Calculated properties

Formula, Symmetry, System, Method, Strain normal to the (001) plane [%]
SnHgZn2S4, I-42m, -1% biaxial strain in the (001) plane, HSE06 hybrid DFT, 1.235